DFT results

We ran SevenNet-l3i5 (machine-learned potential) on tetragonal yttrium cobalt silicide (YCoSi) (P4/nmm, #129) and found that its shear modulus (Hill average) is 44.50 GPa, its Young's modulus (Hill average) is 114.3 GPa, its elastic constant C11 is 165.2 GPa, its elastic constant C12 is 63.64 GPa, its elastic constant C13 is 70.80 GPa and its elastic constant C33 is 90.66 GPa.
We ran SevenNet-0 (machine-learned potential) on triclinic AcAg2BSeS3 (P1, #1) and found that its shear modulus (Hill average) is 18.81 GPa, its Young's modulus (Hill average) is 50.64 GPa, its highest zone-centre vibration of the computed cell is 543.0 cm⁻¹, its energy of mixing from AcAg2BS4 and AcAg2BSe4 in the I222 structure is 1.629 meV/atom, its Poisson's ratio (Hill average) is 0.346 and its longitudinal speed of sound in a polycrystal is 3.590 km/s.
When LuMoN3 (Ama2) is calculated with PET-MAD-S 1.6 (machine-learned potential), the shear modulus (Hill average) is 63.78 GPa, the Young's modulus (Hill average) is 165.0 GPa, the Poisson's ratio (Hill average) is 0.294, the longitudinal speed of sound in a polycrystal is 5.439 km/s, the transverse speed of sound in a polycrystal is 2.939 km/s and the elastic Debye temperature is 404.5 K.
We ran PBEsol on Cs3YNb2O8 (P-3m1) and found that its shear modulus (Hill average) is 21.15 GPa, its Young's modulus (Hill average) is 54.63 GPa, its elastic constant C11 is 104.4 GPa, its elastic constant C12 is 34.58 GPa, its elastic constant C13 is 19.41 GPa and its elastic constant C33 is 58.27 GPa.
When cubic calcium thorium fluoride (CaThF6) (Fm-3m, #225) is calculated with PET-MAD-S 1.6 (machine-learned potential), the shear modulus (Hill average) is 21.43 GPa, the Young's modulus (Hill average) is 57.39 GPa, the elastic constant C11 is 155.2 GPa, the elastic constant C12 is 11.44 GPa, the elastic constant C44 is 6.49 GPa and the Poisson's ratio (Hill average) is 0.339.
When cubic ordered SrTe0.25S0.75 (Pm-3m, #221) is calculated with PET-OMat-S+D3(BJ) (machine-learned potential), the shear modulus (Hill average) is 30.19 GPa, the Young's modulus (Hill average) is 74.35 GPa, the highest zone-centre vibration of the computed cell is 196.6 cm⁻¹, the energy of mixing from SrS and SrTe in the Fm-3m structure is 85.34 meV/atom, the Poisson's ratio (Hill average) is 0.231 and the longitudinal speed of sound in a polycrystal is 4.623 km/s.
When InGaBi2S2 (Cm) is calculated with rVV10, the shear modulus (Hill average) is 10.41 GPa, the Young's modulus (Hill average) is 26.89 GPa and the Poisson's ratio (Hill average) is 0.292.
When rhombohedral SrNiAgZn intermetallic (R3m, #160) is calculated with MACE-MPA-0 (machine-learned potential), the shear modulus (Hill average) is 21.35 GPa, the Young's modulus (Hill average) is 55.30 GPa, the elastic constant C11 is 93.35 GPa, the elastic constant C12 is 38.24 GPa, the elastic constant C13 is 21.98 GPa and the elastic constant C33 is 65.22 GPa.
When monoclinic Cd4SbAs3Br4 (Cm, #8) is calculated with rVV10, the shear modulus (Hill average) is 11.65 GPa, the Young's modulus (Hill average) is 28.61 GPa, the highest zone-centre vibration of the computed cell is 234.6 cm⁻¹, the Poisson's ratio (Hill average) is 0.228, the longitudinal speed of sound in a polycrystal is 2.515 km/s and the transverse speed of sound in a polycrystal is 1.493 km/s.
When tetragonal WIrCu intermetallic (P4/nmm, #129) is calculated with PET-OMat-S (machine-learned potential), the shear modulus (Hill average) is 87.50 GPa, the Young's modulus (Hill average) is 232.2 GPa, the elastic constant C11 is 389.6 GPa, the elastic constant C12 is 117.9 GPa, the elastic constant C13 is 185.9 GPa and the elastic constant C33 is 263.7 GPa.
We ran SevenNet-0+D3(BJ) (machine-learned potential) on trigonal barium magnesium phosphide (BaMg5P4) (P-3m1, #164) and found that its shear modulus (Hill average) is 28.45 GPa, its Young's modulus (Hill average) is 74.09 GPa, its elastic constant C11 is 98.22 GPa, its elastic constant C12 is 49.32 GPa, its elastic constant C13 is 43.34 GPa and its elastic constant C33 is 94.02 GPa.
We ran PET-OMAD-S (machine-learned potential) on trigonal lead tin telluride (PbSn2Te3) (P-3m1, #164) and found that its shear modulus (Hill average) is 21.60 GPa, its Young's modulus (Hill average) is 55.42 GPa, its elastic constant C11 is 71.27 GPa, its elastic constant C12 is 19.67 GPa, its elastic constant C13 is 36.54 GPa and its elastic constant C33 is 55.29 GPa.
We ran PBEsol on rock salt barium selenide (Fm-3m, #225) and found that its shear modulus (Hill average) is 22.78 GPa, its Young's modulus (Hill average) is 57.51 GPa, its elastic constant C11 is 93.66 GPa, its elastic constant C12 is 13.70 GPa, its elastic constant C44 is 15.34 GPa and its Poisson's ratio (Hill average) is 0.262.
We ran PBEsol on monoclinic CaSiGeO5 (C2/c, #15) and found that its shear modulus (Hill average) is 60.48 GPa, its Young's modulus (Hill average) is 159.3 GPa, its highest zone-centre vibration of the computed cell is 956.7 cm⁻¹, its energy of mixing from CaGe2O5 and CaSi2O5 in the C2/c structure is -29.33 meV/atom, its Poisson's ratio (Hill average) is 0.317 and its longitudinal speed of sound in a polycrystal is 7.311 km/s.
When CuNi5B6 (Cm) is calculated with PET-OMat-S (machine-learned potential), the shear modulus (Hill average) is 66.98 GPa, the Young's modulus (Hill average) is 179.6 GPa, the Poisson's ratio (Hill average) is 0.340, the longitudinal speed of sound in a polycrystal is 6.517 km/s, the transverse speed of sound in a polycrystal is 3.206 km/s and the elastic Debye temperature is 516.0 K.
When cubic lithium lanthanum rhodium antimonide (LiLaRhSb) (F-43m, #216) is calculated with PBEsol, the shear modulus (Hill average) is 43.95 GPa, the Young's modulus (Hill average) is 114.5 GPa, the elastic constant C11 is 159.6 GPa, the elastic constant C12 is 65.11 GPa and the elastic constant C44 is 41.88 GPa.